Calculated properties

the gas-phase silylation SiH2Cl2 + Si2Cl6 → SiHCl2SiCl3 + SiHCl3
functional: ωB97X-D3(BJ)
reacting Si-H bond length in reactant 1: 1.47 angstrom
Si–H Mayer bond order in the first reactant (reacting bond): 0.94
Si partial charge in the first reactant (Hirshfeld scheme): 0.35 e
reacting Si–Si bond distance in reactant 2: 2.31 angstrom
MBO(Si–Si) for the reacting bond in the second reactant: 0.90
second reactant's Hirshfeld charge on the reaction-site silicon atom: 0.24 e

gaseous SiH(OSiH3)⁺, doublet, cation of: hydrido(siloxo)silicon
functional: ωB97X-D3(BJ)
Si(center)–H(ligand) distance: 1.507 angstrom
Si(center)–O(ligand) distance: 1.547 angstrom
H-Si-O angle (at the central atom): 115 degrees

reactant complex for gas-phase oxidative addition of SiH2Cl2 to Ru(CH2CHCH2)2 to give RuH(CH2CHCH2)2(SiHCl2), multiplicity = 1
functional: ωB97X-D3(BJ)
interatomic distance R(Si-H) for the bond cleaved during the reaction: 1.49 angstrom
Mayer bond order (MBO) of the Si–H bond cleaved during the reaction: 0.92
Ru-Si internuclear distance for the bond formed in going from reactants to products: 2.33 angstrom
ruthenium-silicon bond order from Mayer analysis for the bond that the reaction forms: 0.85
Ru-H internuclear distance for the bond formed in going from reactants to products: 3.13 angstrom
ruthenium-hydrogen bond order from Mayer analysis for the bond that the reaction forms: 0.03

the gas-phase protolysis SiH4 + HI → SiH3I + H2
functional: ωB97X-D3(BJ)
reacting Si-H bond length in reactant 1: 1.48 angstrom
Si–H Mayer bond order in the first reactant (reacting bond): 0.96
Si partial charge in the first reactant (Hirshfeld scheme): 0.29 e
second reactant's reacting H–I bond length: 1.61 angstrom
H–I Mayer bond order in the second reactant (reacting bond): 0.99

second transition state in the aqueous oxidation of the Si-H bond of SiH2(GeH3)-H (a cluster model of SiGe) by H2O2, 3 further explicit waters, etchant at 1 mol/L, multistep oxidation; at this point: H-O forms, Si-H breaks and O-O breaks
functional: B3LYP-D4/C-PCM
distance between the central Si and the leaving H: 1.547 angstrom
imag. freq. (abs. value): 566 cm-1

gas-phase insertion SiH(N(CH3)2)3 + SiH2 → CH3N(CH3)Si(N(CH3)2)(SiH3)N(CH3)CH3
functional: ωB97X-D3(BJ)
interatomic distance of the former Si–H bond in the product: 3.20 angstrom
Mayer bond order of the broken Si-H bond in the product: 0.00
Si-Si distance (new bond in the product): 2.34 Å
Si-Si Mayer bond order (new bond in the product): 0.95
r_Si–H (new bond, product geometry): 1.49 angstrom
product Mayer bond order for the newly created Si–H bond: 0.94

gaseous SiH2(PMe3)⁺, doublet, cation of: dihydrido(trimethylphosphine)silicon
functional: ωB97X-D3(BJ)
Si(center)–H(ligand) distance: 1.481 angstrom
d(Si–P): 2.254 angstrom
H–Si–H angle: 115 deg
bond angle ∠(H–Si–P): 107 deg

first transition state in the aqueous oxidation of the Si-H bond of Si(OSiH3)(SiH3)(OH)-H (a cluster model of silicon with oxygen) by peracetic acid, 3 further explicit waters, etchant at 1 mol/L, multistep oxidation; at this point: Si-O forms and 2 H transfers
functional: B3LYP-D4/C-PCM
distance between the central Si and the leaving H: 1.489 angstrom
imag. freq. (abs. value): 519 cm-1
forming Si–O bond distance: 1.957 angstrom
bond angle between the attacking and departing groups: 77 deg

transition state for gas-phase oxidative addition of SiH4 to RhCl3 to give RhH(SiH3)Cl3, step 2 of the 2-step singlet mechanism
functional: ωB97X-D3(BJ)
interatomic distance R(Si-H) for the bond cleaved during the reaction: 1.72 angstrom
Mayer bond order (MBO) of the Si–H bond cleaved during the reaction: 0.44
Rh-Si internuclear distance for the bond formed in going from reactants to products: 2.25 angstrom
rhodium-silicon bond order from Mayer analysis for the bond that the reaction forms: 0.76
Rh-H internuclear distance for the bond formed in going from reactants to products: 1.63 angstrom
rhodium-hydrogen bond order from Mayer analysis for the bond that the reaction forms: 0.47

intermediate in the aqueous oxidation of the Si-H bond of Si(GeH3)3-H (a cluster model of SiGe) by HO2⁻, 3 further explicit waters, etchant at 1 mol/L, multistep oxidation; at this point: adduct
functional: B3LYP-D4/C-PCM
distance between the central Si and the leaving H: 1.492 angstrom
new Si–O bond length: 1.881 angstrom
angle between the newly bound group and the leaving group at the reaction center: 91 deg

the gas-phase addition WOF4 + SiH4 → WH(SiH3O)F4
functional: ωB97X-D3(BJ)
interatomic distance of the former Si–H bond in the product: 3.56 angstrom
Mayer bond order of the broken Si-H bond in the product: 0.00
r_W–H (new bond, product geometry): 1.72 angstrom
product Mayer bond order for the newly created W–H bond: 0.95
r_Si–O (new bond, product geometry): 1.68 angstrom
product Mayer bond order for the newly created Si–O bond: 0.91

transition state for the gas-phase abstraction reaction SiH2I2 + H → SiHI2 + H2, doublet-state reaction
functional: ωB97X-D3(BJ)
breaking Si–H bond length: 1.54 angstrom
Mayer bond order of the breaking Si–H bond: 0.79
hydrogen–hydrogen separation in the developing bond: 1.30 angstrom
Mayer bond order of the forming H-H bond: 0.14

gaseous SiH2(iBu)⁺, singlet, cation of: dihydrido(isobutyl)silicon
functional: ωB97X-D3(BJ)
Si(center)–H(ligand) distance: 1.470 angstrom
Si(center)–C(ligand) distance: 1.804 angstrom
bond angle ∠(C–Si–H): 120 deg
H–Si–H angle: 119 deg

the first transition state in the aqueous oxidation of the Si-H bond of Si(OSiH3)3-H (a cluster model of silicon's native oxide) by peracetic acid, 3 further explicit waters, etchant at 1 mol/L, multistep oxidation; at this point: Si-O forms and H transfer
functional: B3LYP-D4/C-PCM
distance between the central Si and the leaving H: 1.474 angstrom
imag. freq. (abs. value): 242 cm-1
forming Si–O bond distance: 2.024 angstrom
bond angle between the attacking and departing groups: 75 deg

the intermediate in the aqueous cleavage of the Si-H bond of Si(GeH3)2(SiH3)-H (a cluster model of SiGe) by F⁻, 3 further explicit waters, etchant at 1 mol/L, associative path; at this point: adduct
functional: B3LYP-D4/C-PCM
distance between the central Si and the leaving H: 1.488 angstrom
new Si–F bond length: 1.918 angstrom
angle between the newly bound group and the leaving group at the reaction center: 86 deg

the intermediate in the aqueous cleavage of the Si-H bond of Si(AsH2)(SiH3)(OH)-H (a cluster model of silicon with arsenic) by HF, 3 further explicit waters, etchant at 1 mol/L, associative path; at this point: adduct
functional: B3LYP-D4/C-PCM
distance between the central Si and the leaving H: 1.488 angstrom
new Si–F bond length: 1.779 angstrom
angle between the newly bound group and the leaving group at the reaction center: 90 deg

intermediate in the aqueous cleavage of the Si-H bond of Si(GeH3)(SiH3)2-H (a cluster model of SiGe) by OH⁻, 3 further explicit waters, etchant at 1 mol/L, associative path; at this point: adduct
functional: B3LYP-D4/C-PCM
distance between the central Si and the leaving H: 1.483 angstrom
new Si–O bond length: 1.778 angstrom
angle between the newly bound group and the leaving group at the reaction center: 94 deg

the gas-phase oxidative addition Rh(MeCp) + SiH2Cl2 → RhH(SiHCl2)(MeCp)
functional: ωB97X-D3(BJ)
interatomic distance of the former Si–H bond in the product: 2.24 angstrom
Mayer bond order of the broken Si-H bond in the product: 0.18
r_Rh–Si (new bond, product geometry): 2.19 angstrom
product Mayer bond order for the newly created Rh–Si bond: 0.96
r_Rh–H (new bond, product geometry): 1.57 angstrom
product Mayer bond order for the newly created Rh–H bond: 0.74

SiCl(CH3)3 + Si2H6 → SiHCl(CH3)2 + CH3SiH2SiH3 (gas-phase ligand exchange)
functional: ωB97X-D3(BJ)
Si–H internuclear separation for the new bond in the first-listed product: 1.48 angstrom
MBO of the newly formed Si–H bond in product 1: 0.95
charge on Si in the first product from Hirshfeld population analysis: 0.37 e
length of the new silicon–carbon bond in the second reaction product: 1.88 angstrom
Mayer bond index for the Si-C bond formed in the second product: 1.11
partial atomic charge (Hirshfeld) of the reaction-center Si in product 2: 0.23 e

activated complex through which SiHCl3 and SiH3N(CH3)2 exchange ligands in the gas phase to form SiCl3N(CH3)2 and SiH4, on the singlet surface
functional: ωB97X-D3(BJ)
breaking Si–H bond length: 1.74 angstrom
Mayer bond order of the breaking Si–H bond: 0.42
breaking Si–N bond length: 2.00 angstrom
Mayer bond order of the breaking Si–N bond: 0.55
forming Si–N bond length: 1.81 angstrom
Mayer bond order between the bond-forming Si and N atoms: 0.87

transition state for gas-phase oxidative addition of SiH4 to Mo(CO)5 to give MoH(SiH3)(CO)5, step 2 of the 2-step singlet mechanism
functional: ωB97X-D3(BJ)
interatomic distance R(Si-H) for the bond cleaved during the reaction: 3.03 angstrom
Mayer bond order (MBO) of the Si–H bond cleaved during the reaction: 0.00
Mo-Si internuclear distance for the bond formed in going from reactants to products: 2.60 angstrom
molybdenum-silicon bond order from Mayer analysis for the bond that the reaction forms: 0.70
Mo-H internuclear distance for the bond formed in going from reactants to products: 1.74 angstrom
molybdenum-hydrogen bond order from Mayer analysis for the bond that the reaction forms: 0.71